DFT results

Ni_Ti at the unstable stacking fault along the 1/3[-12-10] slip path on (10-10) in Ti [P63/mmc, #194] was studied in RPBE on r²SCAN geometries (remark: not checked against measurements), where its E_seg at the site nearest the fault plane, negative for binding equals 0.063 eV and its minimum segregation energy among sites near the fault, negative if attractive equals -0.410 eV.